DFT results

Within HLE17, Co2TiTa in P4/mmm (-1.5% uniaxial strain parallel to [001]) is found to have a calculated E_g of 0.00 eV.
Within rVV10, C8H4Cl2O2 in C2/c is found to have a calculated direct gap E_g,dir of 3.715 eV.
Sc6TeO4 in C2/m was studied in r2SCAN meta-GGA, where its crystal density equals 4.757 g/cc, its ⟨d_NN⟩ equals 2.279 angstrom, its a-axis length equals 5.592 angstrom, its unit-cell parameter b equals 10.68 angstrom, its unit-cell edge length c equals 5.650 angstrom and its lattice parameter β (conventional cell) equals 107.4 deg.
Within GLLB-SC, nitrogen (N) in P6_3/mmc ((0001) in-plane biaxial strain of +2%, no out-of-plane cell relaxation) (remark: doubtful: the differences between the cells may be largely numerical noise or rounding) is found to have an electron effective mass of 2.21 m_0.
Within DFT (PBEsol), NaLaIn2I6 in R3 (-1.5% uniaxial strain along [0001]) (remark: doubtful: two programs disagree under PBEsol) is found to have an electron effective mass of 3.66 m_0.
Within r2SCAN meta-GGA, ordered CdPbSb0.5P0.5As in P1 (at the lattice parameters of Mg2Pb2SbPAs2) is found to have a density of electronic states g(E) within roughly 0.4 eV on either side of the Fermi level of 0.104 states/eV per atom.
Within DFT-LDA, Zn2Au2F7 in C2/m (remark: doubtful: the average over energy may be far from the value at the Fermi level itself, and can even change the other way) is found to have a density of electronic states g(E) within roughly 0.4 eV on either side of the Fermi level of 0.263 states/eV per atom.
Within SevenNet-l3i5 (machine-learned potential), Ni4Ir in I4/mmm is found to have a formation energy from the elements of 0.08 eV atom⁻¹.
InAs in P63/mmc was studied in optB88-vdW, where its density of electronic states g(E) within roughly 0.2 eV on either side of the Fermi level equals 0.409 states/eV per atom and its ⟨v_F⟩ equals 7.454 10⁵ m/s.
Co4V3TaGe4 in Pm was studied in N12, where its volume per atom equals 12.7 A^3/atom.
Al7P2As3Sb2 in Cm was studied in HSE06 hybrid DFT, where its calculated E_g equals 1.31 eV.
Within HISS, LaY2O4 in Cmcm (+0.75% biaxial strain in the (001) plane) is found to have an E_strain of 1.430 meV/atom and an average in-plane stress (tensile positive) of 2.160 GPa.
Al3TaTi2 in Cmmm was studied in LDA (VWN), where its density of electronic states g(E) within roughly 0.2 eV on either side of the Fermi level equals 0.687 states/eV per atom.
Within LDA (VWN), WSnSe4 in P2/m is found to have a calculated E_g of 0.00 eV.
Within DFT (PBEsol), ordered K0.5Rb0.5CdIrCl6 in C2 (-1% uniaxial strain parallel to [100]) (remark: doubtful) is found to have a harmonic average of the effective mass of holes over crystal directions of 2.688 m_0.
Within HSE06 hybrid DFT, FeCs2BrF6 in I4/mmm (ferromagnetically ordered) is found to have a calculated E_g of 3.01 eV.